Computed values

Within DFT-PBEsol, orthorhombic ZrAu<sub>3</sub> [Pmmn] is found to have a heat of formation of -0.56 eV per atom. Within r2SCAN+rVV10, orthorhombic Ca<sub>3</sub>Cu<sub>11</sub> [Immm] is found to have a cell volume per atom of 16.1 Å3/atom. The (011) surface of Ir3Si4 [Pnma] was studied in DFT (r2SCAN), where its vacuum work function equals 4.81 eV. The Mg interstitial in tetragonal Cd<sub>2</sub>SnGeAs<sub>4</sub> [I-4] was studied in the study of a defect (r2SCAN+rVV10, against HSE06's band edges), where its ΔE<sub>f</sub> of the defect at midgap under optimal growth conditions for its formation equals 1.01 eV and its energy to form the interstitial from its elemental reservoir at a mid-gap Fermi level equals -0.15 eV. Within DFT (r2SCAN), hexagonal Co₃CeB₂ [P6/mmm] is found to have a bulk elastic modulus of 203 GPa. The (001) surface of tetragonal MgHgSn<sub>2</sub>P<sub>4</sub> [I-4] was studied in r2SCAN+rVV10 (remark: may be polar), where its surface formation energy equals 0.87 J m⁻². Within DFT (r2SCAN), monoclinic CaS<sub>3</sub>O<sub>10</sub> [P2<sub>1</sub>/c] is found to have an ε<sub>∞</sub> (r2SCAN) of 2.38. Within DFT-PBEsol, Li5As4 [C2/m] is found to have a bulk elastic modulus of 36 GPa. Within r2SCAN+U, a neutral vanadium vacancy defect in monoclinic Ga<sub>4</sub>V<sub>2</sub>O<sub>9</sub> [C2/m] is found to have a change in total supercell magnetisation on introducing a vacancy of 1 Bohr magnetons. Within DFT (r2SCAN), orthorhombic LiMnVO<sub>4</sub> [Cmcm] is found to have a shear modulus of 49 GPa and an E of 126 GPa. Ba9Y2Si6O24 [R-3] was studied in hybrid DFT (HSE06), where its calculated minimum direct band gap equals 6.47 eV. Within band alignment in G0W0 (on r2SCAN's bands), the (010) surface of monoclinic LiAsSe<sub>2</sub> [Cc] (atoms: as cut) is found to have a G0W0 ionization potential of 5.45 eV and an electron affinity χ at the G_0W_0 level of 4.49 eV.